Computed values

[HSE06] Ba5Nb3TaO15 (P-3m1, trigonal), random substitutional alloy: calculated band gap = 4.18 eV
[r²SCAN] NiAsS (P213): calculated band gap = 0.00 eV